Computed values

Crystal  Space group  Case  Functional  Remark  Result
Mg2GaSbN4  Pmn21  tungsten replacing antimony  r2SCAN with HSE06 band edges  -  transition level above valence band (+1/0) 2.61 eV; transition level below conduction band (+1/0) 0.03 eV
monoclinic zirconium(IV) oxide  -  interstitial chromium diffusion, 3+ charge state, unpaired electrons: 3  HSE06  this method missed its lab check  migration barrier (along [1 0 1]) 2.21 eV